Calculations on a freestanding (-111)-oriented monoclinic HfO2 (P21/c) thin film with a thickness of 6 cation layers (bare slab, 2 Sm_Hf + 1 V_O per 44 Å² cell, Sm in the 2nd cation layer) with r2SCAN on r2SCAN+rVV10 geometries (remark: not checked against measurements; includes a move of the O vacancy to the surface) yield a solution energy (taking up bixbyite Sm2O3 and giving off monoclinic HfO2) of 0.444 eV per Sm and a change on doping in the vacuum-level step (face near the dopants minus far face) of -0.22 eV.
With DFT-r2SCAN, we obtain for an H atom (neighbours In at 1.89 Å (which has 4 O), In at 1.91 Å (4 O); nearest O at 2.78 and 2.85 Å) at an O vacancy holding one H (charge 0; as H on metal; the missing O was bonded to 3 In; nearest metals In at 2.1 Å, In at 2.2 Å, In at 2.3 Å, Ga at 3.0 Å and Zn at 3.4 Å) in a-In–Ga–Zn–O with cation ratio In:Ga:Zn = 4:2:3 (remark: not checked against measurements; a learned potential made the glass; it may ionize in a larger cell; this form is never the stable one in HSE06) an isotropic ¹H hyperfine coupling of 26.9 MHz, a principal ¹H hyperfine value (smallest in size) of 24.3 MHz, a principal ¹H hyperfine value (middle in size) of 25.0 MHz and a principal ¹H hyperfine value (largest in size) of 31.5 MHz.
With DFT-r2SCAN, we obtain for a Ga atom (with a share of the trapped electrons; neighbours O at 1.91, 1.92, 1.99 and 2.01 Å; nearest metal Ga at 2.80 Å; 1.83 Å from the defect) at an O vacancy holding one H (charge -1; as H on metal; the missing O was bonded to 4 Ga; nearest metals Ga at 1.4 Å, Ga at 1.8 Å, Ga at 2.3 Å, Ga at 2.5 Å and Ga at 3.3 Å) in amorphous In-Ga oxide (In:Ga = 1:5) (remark: such values missed their lab check; a learned potential made the glass; it may ionize in a larger cell; metals trap two of the electrons, and in HSE06 such forms are almost never as stable as charge +1) a quadrupole coupling C_Q of ⁷¹Ga of 17.5 MHz and a field-gradient asymmetry η of 0.48.
With PBEsol ΔSCF on r2SCAN geometries, we obtain for a C–Hf defect pair (CSi–HfSi) in beta-Si3N4 in P63/m, no. 176 (charge -2, atom: C with 2 N at 1.31 to 1.38 Å and 1 Si at 2.03 Å, part of the defect) (remark: such values missed their lab check; less sure, as charge may have moved towards the hole) a core-level C 1s binding-energy shift (relative to C on Si's site at charge 0) of -4.58 eV.
With G₀W₀@r2SCAN + r2SCAN relaxation energies, we obtain for Al-site Ir (IrAl) in ordered Ga0.25Al0.75P in P-43m, no. 215 (alloy with ordered site occupancies) (remark: spin-orbit coupling matters here, and is left out; less sure for a partly filled d or f shell; a doubtful quasiparticle; not converged with the cell's size; not checked against measurements) a transition level above valence band (+1/0) of 1.14 eV.
Calculations on the dissociation of adsorbed Mo(NH3)P(PF3)4 into adsorbed Mo(NH3)(PF3)4 and P on Mo/N-terminated β-Mo2N(001) with rev-vdW-DF2 yield a Mo-P distance in the transition state (breaking bond) of 3.54 Å, a magnitude of the transition state's imaginary frequency (rigid slab) of 36 cm-1, a net Bader charge on the adsorbate in the transition state of -1.35 e and a zero-point correction to the forward barrier of -0.02 eV.
Calculations on model 2 of an O vacancy with added 2 H near the a-SiO2/a-InGaZnO4 interface (a-InGaZnO4 side of interface 1, d = 3.2 Å) with DFT-HSE06 (remark: one site in one model; the defect moves or rebonds away from this site; a lower state of another sort isn't counted; an unsure charge correction; a lower structure may be missing; the passivant doesn't stay bonded at the defect; not checked against measurements) yield a passivation reaction energy (negative if exothermic) exchanging atoms with H2 molecules (Fermi level at mid-gap of amorphous InGaZnO4) of -3.30 eV.
With HISS, we obtain for interstitial H near the Al2O3/As-terminated GaAs(001) interface (1.0 Å inside GaAs from interface 2 between its bottom As-terminated (001) surface and Al2O3, bound to 1 As in the +1 charge state and 1 As in the -1 state) (remark: one site in one model; the same calculation in HSE06 missed its lab check) an effective correlation energy U (charge 0) of -0.48 eV.
With r2SCAN ΔSCF on r2SCAN+rVV10 geometries, we obtain for a B atom (in B2H5; bonded to 4 H and B) of the adsorbed product of the step B2H6 → H* + B2H5* (B2H6 dissociates at its B-H bond) on adsorbate-free W (110) facet (adsorption density 0.88 nm⁻²) (remark: its lab check passed, but had no case like this; the product may have lower forms) a core-level B 1s binding energy (from the Fermi level, calibrated to one measured line) of 188.40 eV.
With DFT-PBEsol, we obtain for the band of the C-H stretch of CH bonded to three Si (one mode per cell) at the reacting site after the step AsH3(g) → AsH2* + H* (at the two atoms of one dimer (bare Si and bare C)) on silicon (001) (clean, 2x1 reconstruction) (cell area 2.4 nm²) (remark: not checked against measurements; the product may have lower forms) an infrared intensity (per cell, field normal to the surface) of 0.2 km/mol.
With PBEsol on r2SCAN geometries, we obtain for Pd migration by the vacancy mechanism in MoC in P-6m2 (on Mo's site, paired with a vacancy of Mo) (remark: the same calculation in r2SCAN missed its lab check) an activation energy of diffusion at a fixed vacancy concentration of 2.67 eV.
With G0W0@ωB97X-D3(BJ)//ωB97X-D3(BJ), we obtain for gaseous TaCl4(NC4H8) (name: tetrachloro(pyrrolidino)tantalum) (remark: not checked against measurements) a binding energy of occupied level 19 (counted from the highest, with levels of like energy grouped) of 17.4 eV, a binding energy of occupied level 20 (counted from the highest, with levels of like energy grouped) of 19.9 eV, a binding energy of occupied level 21 (counted from the highest, with levels of like energy grouped) of 20.3 eV, a binding energy of occupied level 22 (counted from the highest, with levels of like energy grouped) of 24.2 eV, a binding energy of occupied level 23 (counted from the highest, with levels of like energy grouped) of 24.2 eV and a binding energy of occupied level 24 (counted from the highest, with levels of like energy grouped) of 24.8 eV.
Calculations on the pre-reaction complex of the gas-phase ligand exchange HfH3F + BH3 → HfH4 + BH2F (multiplicity = 1) with PBE0-D3(BJ)//ωB97X-D3(BJ) (remark: not checked against measurements) yield an enthalpy at 298 K relative to the separated reactants of -248.3 kJ/mol.
Calculations on beryllium- and titanium-codoped wurtzite AlN, with 4.17% and 4.17% of cation sites occupied, respectively (σ = 0, single SQS configuration, Al44Be2Ti2N48) with DFT-r2SCAN yield a longitudinal sound speed along c at open circuit of 10.85 km/s.
With HISS, we obtain for a C–Si defect pair (CO–SiHf) in monoclinic HfO2 in P21/c, no. 14 (oxygen site having 4 hafnium neighbours, mean distance 2.20 Å, excess of spin-up over spin-down worth 0 μB at charge +2 and 1 μB at charge +1, charge +2 relaxed to a metastable form) (remark: it has rearranged away from the named sites; one charge is never the lowest (negative U)) a mass-weighted displacement ΔQ between the charge states (+2/+1) of 2.82 amu^½ Å and a largest displacement of an atom between the charge states (+2/+1) of 0.15 Å.
Calculations on the gas-phase ligand-exchange reaction NbBr5 + SiH2Cl2 → NbHBr4 + SiHBrCl2 with ωB97M-V//ωB97X-D3(BJ) yield a Eckart tunneling factor at the highest transition state (100 °C) of 1, a Eckart tunneling factor at the highest transition state (200 °C) of 1, a Eckart tunneling factor at the highest transition state (300 °C) of 1 and a Eckart tunneling factor at the highest transition state (400 °C) of 1.